Computed values

Crystal  System  Functional  Remark  Result
SiH2CH2CHCH2* → SiHCH2CHCH2* + H* on the Si-terminated CoSi2(111) surface  -  harmonic transition-state theory on rev-vdW-DF2  this method missed its lab check on barriers  log10(k_1/s⁻¹), forward step, T = 200 °C 10.2; log10(k_1/s⁻¹), forward step, T = 300 °C 10.7; log10(k_1/s⁻¹), forward step, T = 400 °C 11.0; log10(k_rev/s⁻¹) at 300 °C, per site at unit coverages 8.5
loss of one H atom from adsorbed CH3C(O)O to the Ru(10-15) surface, leaving CH2C(O)O* and H*  -  harmonic transition-state theory on optB88-vdW//rev-vdW-DF2  the same calculation in rev-vdW-DF2 missed its lab check on barriers  log10(k_1/s⁻¹), forward step, T = 200 °C 1.8; log10(k_1/s⁻¹), forward step, T = 300 °C 3.6; log10(k_1/s⁻¹), forward step, T = 400 °C 4.8; log10(k_rev/s⁻¹) at 300 °C, per site at unit coverages 6.0
reaction HfCl4* + Si* → HfCl3* + SiCl* on Si-terminated HfSi(210) (axes b < c < a)  -  harmonic transition-state theory on optB88-vdW//rev-vdW-DF2  the same calculation in rev-vdW-DF2 missed its lab check on barriers; the barrier may be too low, as DFT didn't follow the whole path  log10 of the forward rate coefficient in s⁻¹ per surface site at 200 °C, for unit coverages of the reactants -3.3; log10 of the forward rate coefficient in s⁻¹ per surface site at 300 °C, for unit coverages of the reactants -0.6; log10 of the forward rate coefficient in s⁻¹ per surface site at 400 °C, for unit coverages of the reactants 1.4; log10(k_rev/s⁻¹) at 300 °C, per site at unit coverages 3.2
the reaction Ir(Me-amd)(CO)* → Ir(CO)* + Me-amd* on Al/Ir-terminated IrAl(110)  Me-amd: N,N'-dimethylacetamidinate  harmonic transition-state theory on RPBE//rev-vdW-DF2  -  log10(k_1/s⁻¹), forward step, T = 200 °C 8.1; log10(k_1/s⁻¹), forward step, T = 300 °C 9.0; log10(k_1/s⁻¹), forward step, T = 400 °C 9.6; log10(k_rev/s⁻¹) at 300 °C, per site at unit coverages 10.1
the reaction Si3H8* + Cl* → SiH3SiH2SiH2* + HCl* on Si-terminated TiSi(210) (axes b < c < a)  -  harmonic transition-state theory on rev-vdW-DF2  this method missed its lab check on barriers; an adsorbate has partly split; a lower path, on which other bonds change too, may exist  log10 of the forward rate coefficient in s⁻¹ per surface site at 200 °C, for unit coverages of the reactants -1.9; log10 of the forward rate coefficient in s⁻¹ per surface site at 300 °C, for unit coverages of the reactants 0.7; log10 of the forward rate coefficient in s⁻¹ per surface site at 400 °C, for unit coverages of the reactants 2.6; log10(k_rev/s⁻¹) at 300 °C, per site at unit coverages 8.2
the reaction CH2C* → CHC* + H* on Mo/N-terminated β-Mo2N(001)  -  harmonic transition-state theory on r2SCAN+rVV10//rev-vdW-DF2  the same calculation in rev-vdW-DF2 missed its lab check on barriers; the program warned about an electronic state  log10(k_1/s⁻¹), forward step, T = 200 °C 6.0; log10(k_1/s⁻¹), forward step, T = 300 °C 7.2; log10(k_1/s⁻¹), forward step, T = 400 °C 8.1; log10(k_rev/s⁻¹) at 300 °C, per site at unit coverages 9.2
the reaction CH2NHC* → CHNHC* + H* on Ir(111)  -  harmonic transition-state theory on optB88-vdW//rev-vdW-DF2  the same calculation in rev-vdW-DF2 missed its lab check on barriers  log10(k_1/s⁻¹), forward step, T = 200 °C 6.2; log10(k_1/s⁻¹), forward step, T = 300 °C 7.5; log10(k_1/s⁻¹), forward step, T = 400 °C 8.4; log10(k_rev/s⁻¹) at 300 °C, per site at unit coverages 7.1
CHCHCHCHC* + O* → CHCCHCHC* + OH* on W(110)  -  harmonic transition-state theory on rev-vdW-DF2  this method missed its lab check on barriers  log10 of the forward rate coefficient in s⁻¹ per surface site at 200 °C, for unit coverages of the reactants -1.6; log10 of the forward rate coefficient in s⁻¹ per surface site at 300 °C, for unit coverages of the reactants 0.9; log10 of the forward rate coefficient in s⁻¹ per surface site at 400 °C, for unit coverages of the reactants 2.8; log10(k_rev/s⁻¹) at 300 °C, per site at unit coverages 4.7
ligand-elimination step MoCl* + H* → Mo* + HCl* on Mo(321)  -  harmonic transition-state theory on rev-vdW-DF2  this method missed its lab check on barriers; probably too high; only an estimate, as no saddle converged  log10 of the forward rate coefficient in s⁻¹ per surface site at 200 °C, for unit coverages of the reactants -14.8; log10 of the forward rate coefficient in s⁻¹ per surface site at 300 °C, for unit coverages of the reactants -9.6; log10 of the forward rate coefficient in s⁻¹ per surface site at 400 °C, for unit coverages of the reactants -5.9
reaction Me-amd* → CH3NC(CH3)NCH2* + H* on Ni-terminated δ-Ni2Si(100) (axes b < a < c)  Me-amd: N,N'-dimethylacetamidinate  harmonic transition-state theory on rev-vdW-DF2  this method missed its lab check on barriers  log10(k_1/s⁻¹), forward step, T = 200 °C 5.5; log10(k_1/s⁻¹), forward step, T = 300 °C 6.8; log10(k_1/s⁻¹), forward step, T = 400 °C 7.8; log10(k_rev/s⁻¹) at 300 °C, per site at unit coverages 7.1
AlFI3* → AlFI2* + I* on the Al-terminated Al3Ti(110) surface  -  harmonic transition-state theory on r2SCAN+rVV10//rev-vdW-DF2  the same calculation in rev-vdW-DF2 missed its lab check on barriers  log10(k_1/s⁻¹), forward step, T = 200 °C 6.3; log10(k_1/s⁻¹), forward step, T = 300 °C 7.4; log10(k_1/s⁻¹), forward step, T = 400 °C 8.2; log10(k_rev/s⁻¹) at 300 °C, per site at unit coverages -0.8
fragmentation of adsorbed MoO2 into adsorbed MoO and one oxygen adatom on the Si-terminated (112) face of tetragonal MoSi2 with silicon predeposited at an areal density of 16.9 atoms/nm²  lateral cell area: 1.24 nm²  harmonic transition-state theory on optB88-vdW//rev-vdW-DF2  the same calculation in rev-vdW-DF2 missed its lab check on clean surfaces' barriers; the surface itself rearranges; the layer rearranges into a lower form than its reference; the layer has a lower arrangement that the search missed; the barrier may be far too high, as the path may not begin at the reactant's lowest pose; counts from the reactant's rearranged layer; no saddle was found on the path  log10(k_1/s⁻¹), forward step, T = 200 °C -1.0; log10(k_1/s⁻¹), forward step, T = 300 °C 1.5; log10(k_1/s⁻¹), forward step, T = 400 °C 3.3; log10(k_rev/s⁻¹) at 300 °C, per site at unit coverages 1.6
splitting of surface-bound SiH4 into surface-bound SiH3 and one hydrogen adatom on the Si termination of C54-TiSi2(111) precovered with N(CH3)2 at an areal density of 3.7 nm⁻²  lateral cell area: 1.36 nm²  harmonic transition-state theory on RPBE//rev-vdW-DF2  an adsorbed state may be short-lived; it may split as it lands; the barrier may be far too high, as the top wasn't joined to the reactant; no saddle, as the path falls straight to the products; the reactant is unbound in this method, so this means little  log10(k_1/s⁻¹), forward step, T = 200 °C -1.5; log10(k_1/s⁻¹), forward step, T = 300 °C 0.5; log10(k_1/s⁻¹), forward step, T = 400 °C 1.9
SiCl3I* → SiCl3* + I* on the Si-terminated Mo3Si(110) surface  -  harmonic transition-state theory on RPBE//rev-vdW-DF2  an adsorbed state has a lower form, perhaps behind a barrier; DFT didn't follow the whole path; the reactant is unbound in this method, so this means little  log10(k_1/s⁻¹), forward step, T = 200 °C 9.3; log10(k_1/s⁻¹), forward step, T = 300 °C 9.8; log10(k_1/s⁻¹), forward step, T = 400 °C 10.2
reaction Ti(N(CH3)2)2Cl* + AlH(CH3)2Cl* → TiH(N(CH3)2)2Cl* + Al(CH3)2Cl* on Al-terminated γ-TiAl(110)  -  harmonic transition-state theory on optB88-vdW//rev-vdW-DF2  the same calculation in rev-vdW-DF2 missed its lab check on barriers; a bond is so stretched that an adsorbate may be little more than its pieces; the barrier may be far too high, as the path may not begin at the reactant's lowest pose  log10 of the forward rate coefficient in s⁻¹ per surface site at 200 °C, for unit coverages of the reactants 4.6; log10 of the forward rate coefficient in s⁻¹ per surface site at 300 °C, for unit coverages of the reactants 5.9; log10 of the forward rate coefficient in s⁻¹ per surface site at 400 °C, for unit coverages of the reactants 6.9
Co(0001)-mediated cleavage SiHN(C(CH3)(NCH(CH3)2))(CH(CH3)2)_ads → iPr-amd_ads + SiH_ads  iPr-amd: N,N'-diisopropylacetamidinate  harmonic transition-state theory on r2SCAN+rVV10//rev-vdW-DF2  the same calculation in rev-vdW-DF2 missed its lab check on barriers; its magnetic state may differ from rev-vdW-DF2's  log10(k_1/s⁻¹), forward step, T = 200 °C 9.3; log10(k_1/s⁻¹), forward step, T = 300 °C 9.8; log10(k_1/s⁻¹), forward step, T = 400 °C 10.2; log10(k_rev/s⁻¹) at 300 °C, per site at unit coverages 8.7
CH2CNC* fragmentation step giving CH2C* + CN* on an Ni(111) slab  -  harmonic transition-state theory on r2SCAN+rVV10//rev-vdW-DF2  the same calculation in rev-vdW-DF2 missed its lab check on barriers  log10(k_1/s⁻¹), forward step, T = 200 °C 9.4; log10(k_1/s⁻¹), forward step, T = 300 °C 10.2; log10(k_1/s⁻¹), forward step, T = 400 °C 10.7; log10(k_rev/s⁻¹) at 300 °C, per site at unit coverages 2.6
reaction Rh(C2H4)2(Cp)* → Rh(cyclo[CCHCHCHCH])(C2H4)2* + H* on Al/Rh-terminated RhAl(110)  -  harmonic transition-state theory on r2SCAN+rVV10//rev-vdW-DF2  the same calculation in rev-vdW-DF2 missed its lab check on barriers  log10(k_1/s⁻¹), forward step, T = 200 °C 8.9; log10(k_1/s⁻¹), forward step, T = 300 °C 9.5; log10(k_1/s⁻¹), forward step, T = 400 °C 9.9; log10(k_rev/s⁻¹) at 300 °C, per site at unit coverages -2.9; log10 of the reaction probability per gas-surface collision at 300 °C -0.2
breakdown of Hf(NH)Cl3 already adsorbed on Hf/N-terminated HfN(100) into HfCl3* and NH*  -  harmonic transition-state theory on optB88-vdW//rev-vdW-DF2  the same calculation in rev-vdW-DF2 missed its lab check on barriers; only an estimate, as no saddle converged  log10(k_1/s⁻¹), forward step, T = 200 °C -13.3; log10(k_1/s⁻¹), forward step, T = 300 °C -8.8; log10(k_1/s⁻¹), forward step, T = 400 °C -5.6
loss of one H atom from adsorbed CHC(O)CH2O to the Cu(111) surface, leaving CHC(O)CHO* and H*  -  harmonic transition-state theory on optB88-vdW//rev-vdW-DF2  the same calculation in rev-vdW-DF2 missed its lab check on barriers  log10(k_1/s⁻¹), forward step, T = 200 °C 2.7; log10(k_1/s⁻¹), forward step, T = 300 °C 4.6; log10(k_1/s⁻¹), forward step, T = 400 °C 6.0; log10(k_rev/s⁻¹) at 300 °C, per site at unit coverages 4.5
O–P bond scission of PO* to O* + P* over the Al termination of θ-CuAl2(001)  -  harmonic transition-state theory on RPBE//rev-vdW-DF2  the surface itself rearranges  log10(k_1/s⁻¹), forward step, T = 200 °C 8.1; log10(k_1/s⁻¹), forward step, T = 300 °C 8.9; log10(k_1/s⁻¹), forward step, T = 400 °C 9.6; log10(k_rev/s⁻¹) at 300 °C, per site at unit coverages -5.9
the reaction Co(CH2CHCH2)(CO)* → Co(CO)* + CH2CHCH2* on Al/Co-terminated CoAl(110)  -  harmonic transition-state theory on RPBE//rev-vdW-DF2  a structure isn't fully relaxed  log10(k_1/s⁻¹), forward step, T = 200 °C 8.6; log10(k_1/s⁻¹), forward step, T = 300 °C 9.6; log10(k_1/s⁻¹), forward step, T = 400 °C 10.2; log10(k_rev/s⁻¹) at 300 °C, per site at unit coverages 5.9
elementary step *SiF2I → *SiFI + *F on the Ni/Si-terminated (010) facet of NiSi in the cell setting with b < a < c  -  harmonic transition-state theory on rev-vdW-DF2  this method missed its lab check on barriers  log10(k_1/s⁻¹), forward step, T = 200 °C 8.6; log10(k_1/s⁻¹), forward step, T = 300 °C 9.3; log10(k_1/s⁻¹), forward step, T = 400 °C 9.8; log10(k_rev/s⁻¹) at 300 °C, per site at unit coverages 3.8
CH3CH(CH3)NC(CH3)NC(CH3)CH3(a) → CH3CH(CH3)NC(CH3)NC(CH2)CH3(a) + H(a) on NiAl(110)-Al/Ni  -  harmonic transition-state theory on r2SCAN+rVV10//rev-vdW-DF2  the same calculation in rev-vdW-DF2 missed its lab check on barriers  log10(k_1/s⁻¹), forward step, T = 200 °C 6.9; log10(k_1/s⁻¹), forward step, T = 300 °C 7.9; log10(k_1/s⁻¹), forward step, T = 400 °C 8.7; log10(k_rev/s⁻¹) at 300 °C, per site at unit coverages 4.0; log10 of the reaction probability per gas-surface collision at 300 °C 0.0
surface reaction SiHN(CH3)2_ads → N(CH3)2_ads + SiH_ads on NiSi2(111), Si termination  -  harmonic transition-state theory on RPBE//rev-vdW-DF2  -  log10(k_1/s⁻¹), forward step, T = 200 °C 10.0; log10(k_1/s⁻¹), forward step, T = 300 °C 10.6; log10(k_1/s⁻¹), forward step, T = 400 °C 11.1; log10(k_rev/s⁻¹) at 300 °C, per site at unit coverages 7.9
reaction RhCp(CO)2* + O* → Rh(CO)2* + cyclo[CH(O)CHCHCHCH]* on Rh(111) precovered with 5.1 O per nm²  lateral cell area: 1.57 nm²  harmonic transition-state theory on rev-vdW-DF2  this method missed its lab check on clean surfaces' barriers; the barrier may be too low, as DFT didn't follow the whole path; DFT didn't follow the whole path; may be too fast, as any rise to the separated fragments isn't counted  log10 of the forward rate coefficient in s⁻¹ per surface site at 200 °C, for unit coverages of the reactants -11.1; log10 of the forward rate coefficient in s⁻¹ per surface site at 300 °C, for unit coverages of the reactants -6.8; log10 of the forward rate coefficient in s⁻¹ per surface site at 400 °C, for unit coverages of the reactants -3.8
the reaction Pt(CH2CHCH2)2* → Pt(CH2CHCH2)* + CH2CHCH2* on Si-terminated PtSi(011) (axes b < a < c)  -  harmonic transition-state theory on optB88-vdW//rev-vdW-DF2  the same calculation in rev-vdW-DF2 missed its lab check on barriers  log10(k_1/s⁻¹), forward step, T = 200 °C 7.9; log10(k_1/s⁻¹), forward step, T = 300 °C 8.8; log10(k_1/s⁻¹), forward step, T = 400 °C 9.5; log10(k_rev/s⁻¹) at 300 °C, per site at unit coverages 8.9; log10 of the reaction probability per gas-surface collision at 300 °C 0.0